Computed values

When Pca2₁ ZrO₂ with 9.38% Sr on cation sites, compensated by vacancies on 4.69% of O sites (σ = 0, single SQS configuration, Zr₂₉Sr₃O₆₁) is calculated with r2SCAN+rVV10, the effective CN of Sr is 6.8, the average bond length of Sr is 2.473 Å, the effective CN of Zr is 6.3, the average bond length of Zr is 2.133 Å, the effective CN of O is 3.2 and the average bond length of O is 2.142 Å.